Computed values

An O atom (bonded to 3 In and 1 Zn; 3.85 Å from the defect) at an O vacancy holding one H (charge +1; as H on metal; the missing O was bonded to 2 Ga and 1 Zn; nearest metals Ga at 1.8 Å, Zn at 1.9 Å, Ga at 2.8 Å, Ga at 3.2 Å and In at 3.5 Å) in amorphous In-Ga-Zn oxide (In:Ga:Zn = 10:1:1) was studied in DFT-r2SCAN (remark: such values missed their lab check; a learned potential made the glass), where its quadrupole coupling C_Q of ¹⁷O equals 2.73 MHz and its field-gradient asymmetry η equals 0.67. Atomic phosphorus adsorbed on the (111) surface of Cu (copper) in Fm3̄m (unreconstructed vicinal (557) surface with A-type steps (close-packed, square microfacet), terrace width 12.4 Å, one P per 7.6 Å of step length, P in the hcp hollow site at the terrace center, bound to 3 terrace Cu atoms) was studied in r2SCAN+rVV10 on rescaled PBEsol geometries (remark: not checked against measurements), where its energy relative to its best terrace site equals 0.08 eV. The complex formed by vanadium substituting for Si and As substituting for Si in 4H-silicon carbide (4H polytype, charge +1, spin 1/2, on the hexagonal site of Si and the quasi-cubic site of Si, about Cs symmetry, nucleus: V with 4 C at 1.94 to 2.02 Å, part of the defect and with the most spin) was studied in DFT-HSE06 (remark: transition-metal guests' couplings missed their lab check; the orbital term is left out, and may be large), where its principal ⁵¹V hyperfine value (smallest in size) equals -94.3 MHz, its principal ⁵¹V hyperfine value (middle in size) equals 107 MHz, its principal ⁵¹V hyperfine value (largest in size) equals -211 MHz and its core-polarization part of the isotropic ⁵¹V hyperfine coupling equals -250 MHz. Within PBEsol on HSE06 geometries, the complex formed by H in an interstitial position and Be substituting for Al in w-aluminum nitride (charge -1, spin 1/2, about Cs symmetry, nucleus: Al with 4 N at 1.87 to 1.91 Å, 3.86 Å from the atom with the most spin, mean of 2 alike) (remark: this charge is never the stable one) is found to have a quadrupole coupling eQVzz/h of ²⁷Al of -3.13 MHz and a net spin on the atom (in its Voronoi cell) of 0.018 electrons.